Computed values

DFT-r2SCAN gives NaZn2AlSe3S [Cm] a static k value of 8. DFT-r2SCAN gives Bi2GeO5 [Cmc21] a static k value of 33. DFT-r2SCAN gives LaCuSnS3 [P21/m] (-2% biaxial strain parallel to (001)) (remark: doubtful: it relaxed to a cell whose proportions differ from the given one's by over 8%) a static k value of 17. DFT-PBEsol gives Rb2ZnCl4 [I4/mmm] (remark: doubtful: two programs disagree under PBEsol) a static k value of 12. DFT-PBEsol gives CsHS [P21/m] (+0.5% biaxial strain parallel to (010)) a static k value of 12. r2SCAN+D3(BJ) gives rhombohedral perovskite BiAlO3 a static k value of 51. Experimentally, it has a static permittivity of 94.2 (rhombohedral, ceramic, 298 K). DFT-r2SCAN predicts that TeO2 [C2] (+1.5% biaxial strain parallel to (100)) has a static k value of 18. In the lab, unstrained TeO2 (P41212) shows a static permittivity of 23.4 (single crystal, 298 K). DFT-r2SCAN gives ZnC4H4S4 [C2] a static k value of 5.